Formula & Space group & System & Theory & Remark & Result \\
\hline
Y₆Au₅Sn(010) surface & #65 & 22.8 Å thick film & vdW-DF2 & - & density of states within about 0.2 eV of the Fermi level 0.735 states/eV per atom \\
La₂NiGaSi₂(100) surface & #44 & 4.1 Å thick film & AM05 & doubtful: it includes the strain energy of another functional's geometry & surface energy 1.33 J/m² \\
Pd₃Au₃Ag(10-10) surface & #176 & 12.9 Å thick film & HSE06 & doubtful: it includes the strain energy of another functional's geometry & surface energy 1.18 J/m² \\
WRu2Al & Fm-3m & - & PET-MAD-S 1.6 (machine-learned potential) & - & lowest optical phonon at the zone centre (negative if imaginary) 133.9 cm⁻¹ \\
SrMg2Sn4 & P-1 & Ge substituting for Sn (site 4 of 4), 1 in 16 & r²SCAN+SOC & doubtful: it includes the strain energy of another functional's geometry & substitution energy 0.09 eV \\
Ti₂Pd₂GaBi & #122 & neutral Ti-on-Pd antisite, 24-atom cell, chemical potentials of the pure elements & r²SCAN+D3(BJ) & - & formation energy 2.96 eV \\
BaPt₄In₆ & #187 & - & r2SCAN & - & lattice constant a 7.836 Å; lattice constant c 4.449 Å \\
Ti₂PdNi₂ & #127 & - & MACE-MPA-0 (machine-learned potential) & - & bulk modulus 145 GPa \\
Ba2Pd5B4 & C2/m & N substituting for B (9-fold site), 1 in 12 & r²SCAN+SOC & - & density of states within about 0.4 eV of the Fermi level 0.250 states/eV per atom \\
Cd4SeSTe2 & Pm & - & MS1 & doubtful: it includes the strain energy of another functional's geometry & formation energy -0.51 eV per atom \\
Rh₃Pt₄ & #69 & - & PBEsol & - & volume 14.4 Å³ per atom \\
ScTi₃(001) surface & #59 & 20.9 Å thick film & HISS & - & calculated band gap 0.00 eV \\